Calculated properties

Compound  Case  Functional  Remark  Result
two-layer stack of CdI₂-type ZnBr₂ atop HfSe₂ in antiparallel AbC AcB order  stacking sequence read from the bottom up, capital letters denote anions, lattice-matched by strain  optB86b-vdW  not checked against measurements  valence band maximum relative to the vacuum above -5.513 eV; conduction band minimum relative to the vacuum above -5.011 eV
parallel bilayer of GaSe-type GaTe in AbbA BccB stacking  stacking order: bottom → top, anions: uppercase  r2SCAN+rVV10  not checked against measurements  valence band maximum relative to the vacuum above (at 0.12 of the way from Γ to K) -5.156 eV; share of the valence band maximum on layer 1 from the bottom 48 %; share of the valence band maximum on layer 2 from the bottom 52 %; conduction band minimum relative to the vacuum above (at M) -3.889 eV; share of the conduction band minimum on layer 1 from the bottom 68 %; share of the conduction band minimum on layer 2 from the bottom 32 %
Janus monolayer Pb₂SSe of SnS type with Pb–S in the top sublayer and Pb–Se in the bottom sublayer  relaxed from a polar initial structure  r2SCAN+rVV10  not checked against measurements  valence band maximum relative to the vacuum above (at 0.84 of the way from Γ to X) -4.511 eV; conduction band minimum relative to the vacuum above (at 0.84 of the way from Γ to X) -2.699 eV
a bilayer of ZrSSe (Se-Zr-S from the bottom) on HfSe2 in AbC AcB stacking  sites lettered from the bottom, anions in capitals, strained to a common lattice  LDA  not checked against measurements; rough, as the gap is nearly or fully closed  valence band maximum relative to the vacuum above -5.435 eV; conduction band minimum relative to the vacuum above -5.386 eV